Calculated properties

H atom in an interstitial position near the boundary between monoclinic HfO₂(001) and amorphous SiO₂, 0.5 Å from interface 2 in a-SiO₂, bonded to 1 O for q = +1 and to 2 Hf for q = -1 by HISS (remark: one site in one model; a metastable level in HSE06; the H stays a proton, with its electrons on the stack's own atoms; the same calculation in HSE06 missed its lab check) => transition level above valence band of monoclinic HfO2 (+1/0) 5.69 eV, transition level above valence band of monoclinic HfO2 (0/-1) 3.95 eV
rock salt AlN with Gd on 4.17% of the cation sites, stress-free, one quasi-random Al46Gd2N48 cell by LDA (remark: the same calculation in r2SCAN+rVV10 missed its lab check) => energy relative to the wurtzite phase 248.0 meV per formula unit
alpha-quartz SiO₂, aluminum-for-silicon substitution, under the most favourable growth conditions for the dopant, Δμ_Al = -6.64 eV and Δμ_Si = -6.86 eV relative to the elemental phases by r2SCAN with HSE06 band edges + a polaron self-interaction correction (remark: not checked against measurements) => formation energy with Fermi level at valence band top (charge 0) 1.77 eV
neutral Co atom interacting with a neutral I atom in vacuum, stationary Co atom bombarded by I at the stated lab energy, classical treatment, repulsive wall only, lowest state found by scalar-relativistic r2SCAN (remark: not checked against measurements) => nuclear stopping cross section (at 315 eV) 597 eV Å², nuclear stopping cross section (at 946 eV) 1140 eV Å², nuclear stopping cross section (at 3153 eV) 2080 eV Å², nuclear stopping cross section (at 9460 eV) 3300 eV Å²
C16 CuAl₂, vanadium-for-copper substitution by r²SCAN (remark: not checked against measurements) => lowest principal value of the elastic dipole (positive if it expands the crystal) 3.5 eV, middle principal value of the elastic dipole (positive if it expands the crystal) 5.4 eV, highest principal value of the elastic dipole (positive if it expands the crystal) 5.4 eV
reaction Rh(EtCp)(chd)* → Rh(cyclo[C(CHCH3)CHCHCHCH])(chd)* + H* on Rh(111) precovered with 10.2 H per nm², 1.57 nm² cell, chd: 1,3-cyclohexadiene by optB88-vdW//rev-vdW-DF2 (remark: the same calculation in rev-vdW-DF2 missed its lab check on clean surfaces' barriers) => activation barrier from the adsorbed reactant 0.50 eV, energy of the transition state less that on the clean surface, both relative to the gas 0.19 eV
the gas-phase dissociative electron attachment e⁻ + GaH(NMe2)2 → Ga(NMe2)2 + H⁻ by PBE0-D3(BJ)//ωB97X-D3(BJ) (remark: not checked against measurements) => thermochemical threshold energy at 0 K 2.76 eV
gaseous Os(OH)4, name: tetrahydroxoosmium by CCSD(T)//ωB97X-D3(BJ) (remark: not checked against measurements; a ground state's spin is unsure) => vertical ionization energy 8.79 eV, adiabatic ionization energy 8.29 eV, vertical electron affinity 1.97 eV, adiabatic electron affinity 2.52 eV
complex of one oxygen vacancy and one added nitrogen atom near the boundary between an amorphous Al₂O₃ film and bixbyite-phase In₂O₃(001), in bixbyite In₂O₃, 4.7 Å from interface 1 by HSE (remark: one site in one model; this method missed its lab check) => isotropic N-14 hyperfine coupling of the atom with the most spin (charge state +3) 20.9 MHz
rutile SnO₂, iron-for-tin substitution, defects with charge +1 and 3 unpaired electrons, no phonon scattering by free carriers, mean over crystal directions by r2SCAN + T-matrix and Boltzmann transport (remark: this method missed its lab check on dopants that give free carriers; the defect's scattering is probably a little low; leaves out scattering by the defect's spin or reorientation; the change in the bonds probably reaches beyond the atoms calculated) => threshold defect concentration (lowering the lattice thermal conductivity at 300 K by 10%) 4.1e+19 cm⁻³, threshold defect concentration (lowering the lattice thermal conductivity at 300 K by 50%) 6.5e+20 cm⁻³
gas-phase dissociative electron attachment e⁻ + BiMe → Bi + CH3⁻ by CCSD(T)//ωB97X-D3(BJ) (remark: not checked against measurements) => thermochemical threshold energy at 0 K 1.60 eV
rough Ir(110) (fcc, 0.5 ML self-adatoms, random lattice sites), averaged over 2 configurations, surface cell area 125 Å² by PBEsol + Boltzmann transport (remark: the same calculation in r2SCAN missed its lab check) => diffuseness 1 - p of electron scattering (share of drift momentum lost, 0 if specular) 0.802, added resistivity times thickness per surface of a thick film (averaged over current directions) 5.57 μΩ cm nm, added resistivity times thickness per surface of a thick film (current along [1-10]) 4.45 μΩ cm nm, added resistivity times thickness per surface of a thick film (current along [001]) 6.70 μΩ cm nm